According to r2SCAN+U and HSE06, elpasolite Cs₂NaUCl₆ (remark: has imaginary modes) has a high-frequency dielectric constant ε∞ of 2.65, a RI of 1.63, an optical anisotropy Δn of 0.000, a sub-bandgap reflectance of 0.057, an electronic polarisability of 27.9 Å³ per formula unit and a maximum polar-mode LO frequency ωLO of 274 1/cm.

At the r2SCAN+U level, CaFeTi2O6 (space group P42/nmc) shows a dNN(Ti–O) of 1.94 angstrom, a dNN(Fe–O) of 2.05 angstrom and a dNN(Ca–O) of 2.33 angstrom.

At the DFT-r2SCAN level, MgAg₄Al (space group Amm2) shows a Drude plasma energy of 7.9 eV, a ⟨v_F²⟩^(1/2) of 1.21 ×10⁶ m/s, a total density of states at EF (spin up + spin down) of 0.28 per eV per atom, an EPC constant λ of 0.32, an electron-phonon coupling parameter for transport of 0.33 and an energy below which phonons contribute 50% of the transport coupling constant λtr of 11 meV.

According to r2SCAN+rVV10 and r2SCAN, Cu₂HgSiTe₃S (space group Cm) has a longitudinal piezoelectric e constant maximised over direction of 0.51 C/m², a maximum d33 over all directions of 7.0 pC/N, a largest shear piezoelectric strain coefficient of 15.0 pC/N, a hydrostatic charge coefficient dh (absolute value) of 4.9 pC/N, a largest longitudinal piezoelectric voltage constant of 44.7 mV m/N and a maximum thickness-mode electromechanical coupling coefficient k_t² of 1.9 %.

According to HSE06 with spin–orbit coupling, holes in Rb₂CuCl₃ (space group Pnma) (remark: The holes are so heavy that they may hop rather than move in bands, which the calculation assumes) has a thermopower at 900 K for a doping level of 1e+18 cm⁻³ of 850 uV/K, a thermopower at 900 K for a doping level of 1e+19 cm⁻³ of 652 uV/K, a thermopower at 900 K for a doping level of 1e+20 cm⁻³ of 454 uV/K and a thermopower at 900 K for a doping level of 1e+21 cm⁻³ of 256 uV/K.

According to DFT-r2SCAN, LiBa₃SbO₆ (space group R3̄c) has an rms displacement of Li along c at 298 K of 0.170 angstrom, a root-mean-square displacement of lithium perpendicular to the c axis at 298 K of 0.228 angstrom, an rms displacement of Ba along c at 298 K of 0.088 angstrom, a root-mean-square displacement of barium perpendicular to the c axis at 298 K of 0.085 angstrom, an rms displacement of Sb along c at 298 K of 0.068 angstrom and a root-mean-square displacement of antimony perpendicular to the c axis at 298 K of 0.066 angstrom.

According to DFT-r2SCAN, RbPd₂O₃ (space group R3̄m) (at 600 K) has a 100 × F_cubic/F_harmonic at classical thermal displacements of 22, a Γ_4ph as a percentage of Γ_total for heat-carrying phonons of 15 and a percentage of κ_lat carried by phonon coherences of 10.

According to r2SCAN with spin–orbit coupling, NaPd3Si2 (space group Imm2) (remark: The undoped crystal's own electrons and holes change the coefficient by 10 μV/K or more up to 10²¹ per cm³ at 300 K, up to 10²¹ at 600 K and up to 10²¹ at 900 K, and the second set's often at heavier doping and lower temperature too. Those values, of which some even have their sign reversed, hang on the overlap, and on giving electrons and holes the same relaxation time. HSE06 gives these bands no gap) has an intrinsic a-axis conductivity normalised by the relaxation time τ at room temperature of 170 ×10¹⁸ per Ω m s, an intrinsic a-axis conductivity normalised by the relaxation time τ at 600 K of 170 ×10¹⁸ per Ω m s, an intrinsic a-axis conductivity normalised by the relaxation time τ at 900 K of 170 ×10¹⁸ per Ω m s, a relaxation-time-normalized electrical conductivity of the undoped crystal parallel to the b axis at room temperature of 210 ×10¹⁸ per Ω m s, a relaxation-time-normalized electrical conductivity of the undoped crystal parallel to the b axis at 600 K of 210 ×10¹⁸ per Ω m s and a relaxation-time-normalized electrical conductivity of the undoped crystal parallel to the b axis at 900 K of 210 ×10¹⁸ per Ω m s.

At the DFT-HSE06 level, Ge₇F₁₆ (space group Cc) shows a high-frequency dielectric constant ε∞ of 2.76, a RI of 1.66, an optical anisotropy Δn of 0.049, a sub-bandgap reflectance of 0.062 and an electronic polarisability of 29.1 Å³ per formula unit.

According to r2SCAN and r2SCAN+rVV10, LiC₅H₃O₄N₂·H₂O (space group P1) has a refractive index for light polarized at θ = 69° from z and φ = −50° from x of 1.423, a refractive index for light polarized at θ = 52° from z and φ = −158° from x of 1.718 and a refractive index for light polarized at θ = 45° from z and φ = 61° from x of 1.762.

At the DFT-HSE06 level, electrons in NaSmS2 (space group R-3m) shows a thermopower at room temperature for a doping level of 1e+18 cm⁻³ of -526 uV/K, a thermopower at room temperature for a doping level of 1e+19 cm⁻³ of -330 uV/K, a thermopower at room temperature for a doping level of 1e+20 cm⁻³ of -149 uV/K and a thermopower at room temperature for a doping level of 1e+21 cm⁻³ of -40 uV/K.

According to r2SCAN with spin–orbit coupling, ZrOsSi (space group Pnma) (remark: The undoped crystal's own electrons and holes change the coefficient by 10 μV/K or more up to 10²⁰ per cm³ at 300 K, up to 10²¹ at 600 K and up to 10²¹ at 900 K, and the second set's often at heavier doping and lower temperature too. Those values, of which some even have their sign reversed, hang on the overlap, and on giving electrons and holes the same relaxation time. HSE06 gives these bands a gap of 0.02 eV) has an intrinsic a-axis thermopower at room temperature of -48 uV/K, an intrinsic a-axis thermopower at 600 K of -80 uV/K, an intrinsic a-axis thermopower at 900 K of -100 uV/K, an intrinsic Seebeck coefficient along the b axis at room temperature of 4 uV/K, an intrinsic Seebeck coefficient along the b axis at 600 K of 36 uV/K and an intrinsic Seebeck coefficient along the b axis at 900 K of 47 uV/K.

At the r2SCAN+rVV10 and r2SCAN level, SrCaMgSbAs (space group Cmc2₁) (remark: signs depend on the cell's orientation) shows a piezoelectric stress coefficient e15 of 0.13 C/m², a piezoelectric stress coefficient e24 of 0.22 C/m², a piezoelectric stress coefficient e31 of -0.11 C/m², a piezoelectric stress coefficient e32 of 0.25 C/m² and a piezoelectric stress coefficient e33 of -0.06 C/m².

At the r2SCAN and r2SCAN+rVV10 level, PtP₂O₆F₂ (space group P3̄) shows a static εr of 5.

At the HSE06 with spin–orbit coupling level, holes in Sr3SiO5 (space group I4/mcm) shows a thermopower at 900 K for a doping level of 1e+18 cm⁻³ of 856 uV/K, a thermopower at 900 K for a doping level of 1e+19 cm⁻³ of 658 uV/K, a thermopower at 900 K for a doping level of 1e+20 cm⁻³ of 459 uV/K and a thermopower at 900 K for a doping level of 1e+21 cm⁻³ of 260 uV/K.

At the DFT-r2SCAN level, Ca2ZnP2 (space group Cmc21) shows an enthalpy of formation of -1.2 eV atom⁻¹.

According to r2SCAN with spin–orbit coupling, holes in CsDyS₂ (space group P6₃/mmc) has a (PF/τ)_max (300 K) of 7.8 ×10¹⁰ W/(m K² s), a (PF/τ)_max (600 K) of 21 ×10¹⁰ W/(m K² s) and a (PF/τ)_max (900 K) of 37 ×10¹⁰ W/(m K² s).

At the r2SCAN+U level, La₂CrSbO₇ (space group Imma) (at 300 K) shows a phononic part of the thermal conductivity of 4.3 W m-1 K-1, a monoisotopic lattice thermal conductivity of 4.3 W m-1 K-1, a lattice thermal conductivity κL for 100 nm grains of 3.0 W m-1 K-1, a phononic thermal diffusivity of 1.7 mm²/s, a ρc_v of 2.45 MJ/(m³ K) and a heat-capacity-weighted anharmonic linewidth (% of frequency) of 2.5.

According to DFT-r2SCAN, MgTiTeO₆ (space group P3̄1c) has a root-mean-square displacement of Mg along one axis at 298 K of 0.085 angstrom, a root-mean-square displacement of Ti along one axis at 298 K of 0.074 angstrom, a root-mean-square displacement of Te along one axis at 298 K of 0.060 angstrom and a root-mean-square displacement of O along one axis at 298 K of 0.075 angstrom.

At the DFT-r2SCAN level, chantalite (CaAl₂SiO₄(OH)₄) shows an rms displacement of Ca along c at 298 K of 0.072 angstrom, a root-mean-square displacement of calcium perpendicular to the c axis at 298 K of 0.076 angstrom, an rms displacement of Al along c at 298 K of 0.064 angstrom, a root-mean-square displacement of aluminum perpendicular to the c axis at 298 K of 0.069 angstrom, an rms displacement of H along c at 298 K of 0.183 angstrom and a root-mean-square displacement of hydrogen perpendicular to the c axis at 298 K of 0.141 angstrom.

According to r2SCAN with spin–orbit coupling, holes in Sr2AlNbO6 (space group Fm-3m) has a thermopower at 900 K for a doping level of 1e+18 cm⁻³ of 841 uV/K, a thermopower at 900 K for a doping level of 1e+19 cm⁻³ of 642 uV/K, a thermopower at 900 K for a doping level of 1e+20 cm⁻³ of 444 uV/K and a thermopower at 900 K for a doping level of 1e+21 cm⁻³ of 248 uV/K.

According to r2SCAN+U, ZnCoTi(PO₄)₃ (space group R3c) has a maximum phonon frequency of 1242 1/cm, an ωLO,max at Γ of 1241 1/cm, an average phonon frequency ⟨ω⟩ of 481 1/cm, a Debye temp. (from avg. phonon frequency) of 923 K, a max. phononic bandgap width of 232 1/cm and a vibrational zero-point energy of 89.5 meV atom⁻¹.

At the DFT-HSE06 level, Mg₃PN (space group P4/mbm) shows a high-frequency dielectric constant ε∞ of 7.64, a RI of 2.76, an optical anisotropy Δn of 0.013, a sub-bandgap reflectance of 0.220 and an electronic polarisability of 11.8 Å³ per formula unit.

At the r2SCAN+rVV10 level, BaAl₂Cl₈ (space group P2/c) shows a vibrational Helmholtz free energy at 50 K of 35 meV atom⁻¹, a vibrational Helmholtz free energy at 100 K of 29 meV atom⁻¹, a vibrational Helmholtz free energy at 200 K of 5 meV atom⁻¹, a vibrational Helmholtz free energy at 298 K of -28 meV atom⁻¹, a vibrational Helmholtz free energy at 600 K of -172 meV atom⁻¹ and a vibrational Helmholtz free energy at 1000 K of -422 meV atom⁻¹.